| Compound | Symmetry | System | Functional | V/N [Å³/atom] |
|---|---|---|---|---|
| HfScN2 | P4/nmm | 4 + 4 superlattice | DFT-LDA | 11.0 |